Calculated properties

Calculations on tetragonal Co1 Sc2 Zr1 (P4/mmm) with r²SCAN yield a ρλ figure of merit along the worst transport axis of 40.1 ×10⁻¹⁶ Ω m².
With r²SCAN, we obtain for tetragonal O1 Zn1 (I4cm) a hole effective mass mh* in the (001) plane of 2.7 m₀ and a hole effective mass along the c axis of 0.74 m₀. When O1 Zn1 (wurtzite, P63mc) is measured, the hole mass is 0.59 m_e (in the basal plane, A valence band) and the hole mass is 0.59 m_e (along c, 300 K).
With r²SCAN, we obtain for monoclinic In3 Ir2 Sr3 (C2/m) an imaginary part of the interband dielectric function at 3 eV of 8.9 and an imaginary part of the interband dielectric function at 5 eV of 4.6.
With r²SCAN, we obtain for Nb10Si7 (P-31m) a reflectance at 450 nm of 50 %, a reflectance at 550 nm of 51 %, a reflectance at 633 nm of 57 % and a reflectance at 650 nm of 57 %.
Calculations on La3Zn4Al2 (C2/m) with r²SCAN yield an occupation n_5d per La atom of 2.5, a barycentre of the filled part of the La 5d band referenced to the Fermi energy of -1.83 eV, an occupation n_4f per La atom of 0.2, a barycentre of the filled part of the La 4f band referenced to the Fermi energy of -1.17 eV, an occupation n_3d per Zn atom of 9.9 and a barycentre of the filled part of the Zn 3d band referenced to the Fermi energy of -7.20 eV.
With r²SCAN, we obtain for orthorhombic Ir1 La1 Sn2 (Cmcm) a C_abs/V of a small sphere in water (400–700 nm) of 15 μm²/μm³ and a C_abs/V of a small sphere in water (700–1350 nm) of 5.4 μm²/μm³.
Calculations on orthorhombic As2 Ga1 Pd8 (Immm) with r²SCAN yield an average Bader charge of Pd of -0.13 e, an average Bader charge of Ga of 0.71 e and an average Bader charge of As of 0.15 e.
Calculations on trigonal Ce2 H1 N2 (P-3m1) with r²SCAN yield a local magnetic moment on Ce of 0.48 Bohr magnetons and a local magnetic moment on N of -0.04 Bohr magnetons.